1. stack of monoclinic HfO2(010) between Mo(110) electrodes with 5.6 more O per nm²: hybrid DFT (HSE06) (remark: one small model of the interface) Bader electron transfer from oxide to electrode per interface area -7.28 per nm²
2. amorphous ZrO2 between (001)-oriented TiN electrodes: hybrid DFT (HSE06) (remark: one small model of the interface) Bader electron transfer from oxide to electrode per interface area -1.29 per nm²
3. stack of monoclinic HfO2(010) between W(110) electrodes with 5.6 more O per nm²: DFT (r2SCAN) (remark: one small model of the interface) Bader electron transfer from oxide to electrode per interface area -7.27 per nm²